Computed values

We ran r²SCAN+rVV10 shifted to the HSE06 gap on CsHgCl₃ (P3₂) and found that its computed energy difference ΔE (absorption onset minus band gap) is 0.58 eV, its direct optical absorption onset E_onset at 10 μm⁻¹ is 3.72 eV, its direct contribution to the absorption coefficient at 589 nm is 0.00 per μm and its ideal PCE at 0.5 μm absorber thickness (direct transitions only) is 6.7 %.

When TbY₄N₅ (I4/mmm) is calculated with r²SCAN shifted to the HSE06 gap (remark: 4f levels left out), the computed energy difference ΔE (absorption onset minus band gap) is 0.36 eV, the direct optical absorption onset E_onset at 10 μm⁻¹ is 1.54 eV, the direct contribution to the absorption coefficient at 589 nm is 19 per μm and the ideal PCE at 0.5 μm absorber thickness (direct transitions only) is 24.1 %.

When K2VP2S7 (C2/m) is calculated with r²SCAN+rVV10 shifted to the HSE06 gap, the computed energy difference ΔE (absorption onset minus band gap) is 0.01 eV, the direct optical absorption onset E_onset at 10 μm⁻¹ is 3.91 eV, the direct contribution to the absorption coefficient at 589 nm is 0.00 per μm and the ideal PCE at 0.5 μm absorber thickness (direct transitions only) is 16.3 %.

We ran r²SCAN shifted to the HSE06 gap on CsLaCuO₃ (C2/m) and found that its computed energy difference ΔE (absorption onset minus band gap) is 0.30 eV, its direct optical absorption onset E_onset at 10 μm⁻¹ is 3.33 eV, its direct contribution to the absorption coefficient at 589 nm is 0.00 per μm and its ideal PCE at 0.5 μm absorber thickness (direct transitions only) is 1.9 %.

When Ba₇Ca₂Mn₃Cr₂O₂₀ (C2/m) is calculated with r²SCAN+U shifted to the HSE06 gap, the computed energy difference ΔE (absorption onset minus band gap) is 0.07 eV, the direct optical absorption onset E_onset at 10 μm⁻¹ is 4.84 eV, the direct contribution to the absorption coefficient at 589 nm is 0.00 per μm and the ideal PCE at 0.5 μm absorber thickness (direct transitions only) is 7.1 %.

When SrTi₄O₈ (P1̄) is calculated with r²SCAN+U shifted to the HSE06 gap, the computed energy difference ΔE (absorption onset minus band gap) is 0.12 eV, the direct optical absorption onset E_onset at 10 μm⁻¹ is 2.32 eV, the direct contribution to the absorption coefficient at 589 nm is 6.4 per μm and the ideal PCE at 0.5 μm absorber thickness (direct transitions only) is 24.1 %.

We ran r²SCAN+rVV10 shifted to the HSE06 gap on Ag₂MgGeTe₄ (I4̄2m) and found that its computed energy difference ΔE (absorption onset minus band gap) is 0.04 eV, its direct optical absorption onset E_onset at 10 μm⁻¹ is 1.51 eV, its direct contribution to the absorption coefficient at 589 nm is 22 per μm and its ideal PCE at 0.5 μm absorber thickness (direct transitions only) is 24.9 %.

When BaLaAgTe₃ (Cmcm) is calculated with r²SCAN+rVV10 shifted to the HSE06 gap, the computed energy difference ΔE (absorption onset minus band gap) is 0.52 eV, the direct optical absorption onset E_onset at 10 μm⁻¹ is 2.93 eV, the direct contribution to the absorption coefficient at 589 nm is 1.1 per μm and the ideal PCE at 0.5 μm absorber thickness (direct transitions only) is 15.4 %.

We ran r²SCAN+rVV10 shifted to the HSE06 gap on AgBSe₂ (P1̄) and found that its computed energy difference ΔE (absorption onset minus band gap) is 0.04 eV, its direct optical absorption onset E_onset at 10 μm⁻¹ is 2.51 eV, its direct contribution to the absorption coefficient at 589 nm is 2.3 per μm and its ideal PCE at 0.5 μm absorber thickness (direct transitions only) is 26.1 %.

When CsRbLi₄Sb₂ (Pmm2) is calculated with r²SCAN+rVV10 shifted to the HSE06 gap, the computed energy difference ΔE (absorption onset minus band gap) is 0.56 eV, the direct optical absorption onset E_onset at 10 μm⁻¹ is 2.42 eV, the direct contribution to the absorption coefficient at 589 nm is 2.3 per μm and the ideal PCE at 0.5 μm absorber thickness (direct transitions only) is 19.2 %.

When Na₆Ge₂Se₇ (C2/c) is calculated with r²SCAN+rVV10 shifted to the HSE06 gap, the computed energy difference ΔE (absorption onset minus band gap) is 0.12 eV, the direct optical absorption onset E_onset at 10 μm⁻¹ is 3.14 eV, the direct contribution to the absorption coefficient at 589 nm is 0.00 per μm and the ideal PCE at 0.5 μm absorber thickness (direct transitions only) is 7.3 %.

When SrGeRuO₆ (P3̄1c) is calculated with r²SCAN shifted to the HSE06 gap, the computed energy difference ΔE (absorption onset minus band gap) is 0.02 eV, the direct optical absorption onset E_onset at 10 μm⁻¹ is 1.85 eV, the direct contribution to the absorption coefficient at 589 nm is 8.6 per μm and the ideal PCE at 0.5 μm absorber thickness (direct transitions only) is 27.9 %.

When Li₈FeO₆ (P1̄) is calculated with r²SCAN+U shifted to the HSE06 gap, the computed energy difference ΔE (absorption onset minus band gap) is 0.43 eV, the direct optical absorption onset E_onset at 10 μm⁻¹ is 2.61 eV, the direct contribution to the absorption coefficient at 589 nm is 0.00 per μm and the ideal PCE at 0.5 μm absorber thickness (direct transitions only) is 11.1 %.

We ran r²SCAN+rVV10 shifted to the HSE06 gap on MoS₂ (P6̄m2) and found that its computed energy difference ΔE (absorption onset minus band gap) is 0.38 eV, its direct optical absorption onset E_onset at 10 μm⁻¹ is 2.19 eV, its direct contribution to the absorption coefficient at 589 nm is 0.00 per μm and its ideal PCE at 0.5 μm absorber thickness (direct transitions only) is 15.5 %.

When BaLaFeNbO6 (I-4) is calculated with r²SCAN+U shifted to the HSE06 gap, the computed energy difference ΔE (absorption onset minus band gap) is 0.27 eV, the direct optical absorption onset E_onset at 10 μm⁻¹ is 3.93 eV, the direct contribution to the absorption coefficient at 589 nm is 0.00 per μm and the ideal PCE at 0.5 μm absorber thickness (direct transitions only) is 7.7 %.

We ran r²SCAN+U shifted to the HSE06 gap on Co2OF3 (C2/m) and found that its computed energy difference ΔE (absorption onset minus band gap) is 0.27 eV, its direct optical absorption onset E_onset at 10 μm⁻¹ is 2.45 eV, its direct contribution to the absorption coefficient at 589 nm is 0.00 per μm and its ideal PCE at 0.5 μm absorber thickness (direct transitions only) is 16.4 %.

We ran r²SCAN shifted to the HSE06 gap on Gd₂ReO₅ (P4/n) and found that its computed energy difference ΔE (absorption onset minus band gap) is 0.46 eV, its direct optical absorption onset E_onset at 10 μm⁻¹ is 3.69 eV, its direct contribution to the absorption coefficient at 589 nm is 0.0077 per μm and its ideal PCE at 0.5 μm absorber thickness (direct transitions only) is 10.0 %.

When CsLiNbF₆ (P312) is calculated with r²SCAN shifted to the HSE06 gap, the computed energy difference ΔE (absorption onset minus band gap) is 5.49 eV, the direct optical absorption onset E_onset at 10 μm⁻¹ is 8.35 eV, the direct contribution to the absorption coefficient at 589 nm is 0.00 per μm and the ideal PCE at 0.5 μm absorber thickness (direct transitions only) is 0.7 %.

We ran r²SCAN+U+rVV10 shifted to the HSE06 gap on RbAgFe₂Br₈ (P3̄) and found that its computed energy difference ΔE (absorption onset minus band gap) is 0.00 eV, its direct optical absorption onset E_onset at 10 μm⁻¹ is 2.57 eV, its direct contribution to the absorption coefficient at 589 nm is 0.00 per μm and its ideal PCE at 0.5 μm absorber thickness (direct transitions only) is 13.0 %.

We ran r²SCAN shifted to the HSE06 gap on Li₂SrSbH (Cmcm) and found that its computed energy difference ΔE (absorption onset minus band gap) is 0.39 eV, its direct optical absorption onset E_onset at 10 μm⁻¹ is 2.54 eV, its direct contribution to the absorption coefficient at 589 nm is 1.8 per μm and its ideal PCE at 0.5 μm absorber thickness (direct transitions only) is 17.5 %.

We ran r²SCAN+rVV10 shifted to the HSE06 gap on BaSnS2 (P21/m) and found that its computed energy difference ΔE (absorption onset minus band gap) is 0.05 eV, its direct optical absorption onset E_onset at 10 μm⁻¹ is 2.57 eV, its direct contribution to the absorption coefficient at 589 nm is 5.7 per μm and its ideal PCE at 0.5 μm absorber thickness (direct transitions only) is 31.9 %.

We ran r²SCAN shifted to the HSE06 gap on La₃CrS₆ (Pnnm) and found that its computed energy difference ΔE (absorption onset minus band gap) is 0.72 eV, its direct optical absorption onset E_onset at 10 μm⁻¹ is 2.53 eV, its direct contribution to the absorption coefficient at 589 nm is 4.5 per μm and its ideal PCE at 0.5 μm absorber thickness (direct transitions only) is 14.1 %.

We ran r²SCAN shifted to the HSE06 gap on Ce3UN6 (R-3) and found that its computed energy difference ΔE (absorption onset minus band gap) is 0.04 eV, its direct optical absorption onset E_onset at 10 μm⁻¹ is 2.60 eV, its direct contribution to the absorption coefficient at 589 nm is 0.00 per μm and its ideal PCE at 0.5 μm absorber thickness (direct transitions only) is 12.0 %.

We ran r²SCAN+rVV10 shifted to the HSE06 gap on C₂₂H₂₀N₄O₆ (P1̄) and found that its computed energy difference ΔE (absorption onset minus band gap) is 0.14 eV, its direct optical absorption onset E_onset at 10 μm⁻¹ is 3.59 eV, its direct contribution to the absorption coefficient at 589 nm is 0.00 per μm and its ideal PCE at 0.5 μm absorber thickness (direct transitions only) is 1.4 %.